optB86b-vdW gives SnInPd in P4₂/mmc a volume of 22.4 A^3/atom.
GGA-PBEsol predicts that Co3Al2Ga in P-3m1 has a DOS near EF (about ±0.4 eV) of 0.547 states/eV per atom, a Voigt–Reuss–Hill shear modulus of 107.2 GPa, a Young's modulus (Voigt–Reuss–Hill average) of 272.3 GPa, a largest normal-mode wavenumber at the simulation cell's Brillouin-zone center of 364.0 1/cm, an energy relative to the composition-weighted average of CoAl and CoGa in their Pm-3m forms of -2.296 meV per atom and a Poisson's ratio from the Hill-averaged bulk and shear moduli of 0.270.
GGA-PBEsol predicts that HfVCN in Pmn21 has a volume of 10.7 A^3/atom.
r²SCAN gives PbCsCO₃F in P-6m2 a minimum optical phonon frequency ω_min at the Γ point (imaginary modes negative) of -97.48 1/cm.